Simulation summary

According to PBEsol, a (11-20)-oriented wurtzite mercuric telluride surface (space group P6$_3$mc) (t$_{film}$ = 6.9 Å) has an E$_{surf}$ of 0.16 J m⁻².
According to LDA, a neutral Ti vacancy (site 3 of 3) in Ti3IrSi4 (space group Pmc21) (32-atom cell, from the pure elements) (remark: doubtful: it includes the strain energy of another functional's geometry) has a ΔE$_f$ of 2.56 eV.